Calculated properties

crystal; space group; case; theory; remark; result
Aurivillius-phase SrBi2Ta2O9; Cmc21; Ir_Sr; r²SCAN; -; "closest iridium–oxygen distance, charge state +3 1.93 Å; off-centre displacement of the Ir atom at charge +3 1.02 Å; closest iridium–oxygen distance, charge state +2 1.97 Å; off-centre displacement of the Ir atom at charge +2 0.81 Å; closest iridium–oxygen distance, charge state +1 1.96 Å; off-centre displacement of the Ir atom at charge +1 1.08 Å"
cubic CeO2; -; Ir_Ce; r²SCAN; this charge state isn't settled; "closest iridium–oxygen distance, charge state -1 2.11 Å; off-centre displacement of the Ir atom at charge -1 0.00 Å; closest iridium–oxygen distance, charge state -3 1.99 Å; off-centre displacement of the Ir atom at charge -3 1.33 Å"